| Compound | Space group | Functional | Result |
|---|---|---|---|
| EuFCl | P4/nmm | r2SCAN0 | calculated widest gap near the Fermi level 3.665 eV; calculated gap between filled and empty levels 3.665 eV; largest spin moment on one atom 6.664 μB |
| CoAsO₄ | Pnc2, #30 | r2SCAN | lattice constant a 4.718 Å; lattice constant b 4.246 Å; lattice constant c 5.261 Å |